DFT results

Q: What does DFT (PBEsol) give for cubic F6 Ra1 Rb1 (space group Pm-3) (-1% uniaxial strain along [001])?
A: The volume per atom is 17.2 Å³/atom.

Q: What does PBEsol+SOC give for tetragonal Ni1 Rh2 Sc1 (space group P4/mmm)?
A: The calculated band gap is 0.00 eV.

Q: What does r²SCAN+D3(BJ) give for trigonal Mo3 S3 Se2 Te1 (space group P3m1) (-0.8% uniaxial strain along [1-100]) (remark: without LO-TO splitting)?
A: The highest optical phonon frequency at Γ is 456 1/cm.

Q: What does DFT-LDA give for tetragonal Al2 Ru1 Sc3 (space group P4/mmm)?
A: The electronic DOS in a window of about ±0.4 eV centered on the Fermi energy is 0.419 states/eV per atom.

Task: estimate the DFT (PBEsol) result for Sc2GaP (space group Cmcm).
Answer: volume per atom 18.8 Å³/atom

Q: What does MACE-MPA-0 (machine-learned potential) give for trigonal Hg1 I1 O6 Y1 (space group P312)?
A: The isotropic shear modulus μ (Hill approximation) is 44.13 GPa, the aggregate Young's modulus Y (VRH) is 118.0 GPa, the c11 is 193.6 GPa, the c12 is 122.9 GPa, the c13 is 78.69 GPa and the c33 is 159.8 GPa.

Q: What does HSE06 hybrid DFT give for Ca2Mg3Cu (space group R-3m) (remark: doubtful: it includes the strain energy of another functional's geometry)?
A: The heat of formation is -0.06 eV per atom.

Q: What does PBEsol+U+D3(BJ)-ATM give for cubic Be1 Te4 Zn3 (space group P-43m)?
A: The total (electronic + ionic) dielectric constant is 10.3.

Task: estimate the HSE06 hybrid DFT result for triclinic La1 O4 Y1 (space group P1) (+4.5% biaxial strain in the (010) plane).
Answer: calculated minimum direct band gap 4.669 eV, E_strain 28.25 meV per atom and average in-plane normal stress (+ tensile, − compressive) 5.646 GPa

Task: estimate the HSE06+D3(BJ) result for monoclinic I6 Mg1 Pb2 (space group C2/m) (-3% uniaxial strain along [010]).
Answer: calculated minimum direct band gap 3.194 eV, E_strain 3.102 meV per atom and σ (uniaxial, tension positive) -0.893 GPa

Q: What does PET-OMat-S (machine-learned potential) give for rhombohedral Be1 Mg2 Te5 Zn2 (space group R3m) (remark: without LO-TO splitting)?
A: The highest optical phonon frequency at Γ is 462 1/cm.

Q: What does MACE-MPA-0 (machine-learned potential) give for Ca4MgZnP2As2 (space group Cm)?
A: The heat of formation is -1.02 eV per atom.

Task: estimate the r²SCAN+D4 result for tetragonal Ag1 Al1 O4 Zn2 (space group I-42m) (remark: doubtful).
Answer: relative permittivity ε_r (electronic contribution, averaged over directions) 4.159 and isotropically averaged refractive index n(λ → ∞) 2.039

Q: What does PBEsol+DMFT give for tetragonal Ni1 Ru2 W1 (space group P4/mmm) (-2% uniaxial strain along [001])?
A: The calculated band gap is 0.00 eV.

Q: What does TASK give for zinc blende AlAs (+1% biaxial strain in the (111) plane, other dimensions held)?
A: The calculated band gap is 2.42 eV.
Experiment gives unstrained AlAs (zincblende, F-43m) a band gap of 2.13 eV (300 K).

Task: estimate the DFT (PBEsol) result for tetragonal Be1 N2 O1 Sr3 (space group P4/mmm).
Answer: c13 41.08 GPa, c33 181.2 GPa, c44 17.18 GPa, Poisson's ratio (Hill) 0.306, longitudinal sound velocity v_l (polycrystalline) 5.411 km/s and isotropic aggregate V_S 2.862 km/s

Q: What does N12 give for tetragonal As1 Bi2 In4 P1 (space group I-4)?
A: The calculated band gap is 0.00 eV.

Q: What does vdW-DF2 give for tetragonal Bi1 Ga1 O2 S1 (space group P4mm)?
A: The heat of formation is -1.35 eV per atom.

Q: What does DFT (PBEsol) give for orthorhombic Cu1 Ga1 Se1 Te1 (space group I2_12_12_1) (+1.6% biaxial strain in the (100) plane) (remark: without LO-TO splitting)?
A: The highest optical phonon frequency at Γ is 217 1/cm.

Q: What does PET-OMat-S (machine-learned potential) give for hexagonal Au3 Mo1 (space group P6_3/mmc)?
A: The heat of formation is 0.36 eV per atom.

Q: What does PET-OMat-S (machine-learned potential) give for RbScTe2 (space group R-3m)?
A: The bulk elastic modulus is 29 GPa.

Task: estimate the r²SCAN+D3(BJ)-ATM result for tetragonal Ba1 O4 Pt1 Rb2 (space group I-4m2) (on the lattice of K2BaPtO4).
Answer: calculated band gap 0.00 eV

Q: What does BLYP give for tetragonal Ag1 Au1 Ba1 Ge2 (space group I-4m2) (remark: doubtful: it includes the strain energy of another functional's geometry)?
A: The heat of formation is -0.37 eV per atom.

Q: What does r2SCAN meta-GGA give for MgTiSe3 (space group R-3) (remark: doubtful)?
A: The total (electronic + ionic) dielectric constant is 51.4.

Task: estimate the MS0 result for Zr4Si2CN (space group P-3m1) (-0.75% biaxial strain in the (0001) plane).
Answer: volume per atom 15.6 Å³/atom

Task: estimate the DFT (PBEsol) result for monoclinic Ag2 In2 Se5 Te1 Zr2 (space group Pm).
Answer: heat of formation -0.70 eV per atom

Task: estimate the DFT (PBEsol) result for cubic Al4 Hf1 Ti1 (space group F-43m) (remark: doubtful).
Answer: λ_ep 0.073 and electron mean free path (EMFP) at room temperature 23.51 nm

Task: estimate the HSE06 hybrid DFT result for cubic Pd7 Y1 (space group Fm-3m).
Answer: Poisson's ratio (Hill) 0.388, longitudinal sound velocity v_l (polycrystalline) 4.239 km/s, isotropic aggregate V_S 1.811 km/s and Debye temperature from elastic constants 241.7 K

Q: What does HSE06 hybrid DFT give for chalcopyrite CuAlSe2 (+2.25% uniaxial strain along [110], other dimensions held)?
A: The calculated band gap is 2.18 eV.
Experimentally, unstrained CuAlSe2 (chalcopyrite, I-42d) has a band gap of 2.71 eV.

Task: estimate the r2SCAN meta-GGA result for cubic Ba2 Mn1 O6 Ti1 (space group Fm-3m) (remark: not the ground state).
Answer: heat of formation -2.96 eV per atom

Task: estimate the DFT (PBEsol) result for monoclinic Ca5 O6 V1 (space group C2/m) (+1% uniaxial strain along [010]) (remark: not the ground state).
Answer: largest single-site spin moment (m_max) 2.245 μ_B, E_strain 0.765 meV per atom and σ (uniaxial, tension positive) 1.925 GPa

Task: estimate the DFT (PBEsol) result for cubic Hg1 Se4 Zn3 (space group P-43m) (remark: doubtful: two programs disagree under PBEsol).
Answer: relative permittivity ε_r (electronic contribution, averaged over directions) 9.050 and isotropically averaged refractive index n(λ → ∞) 3.008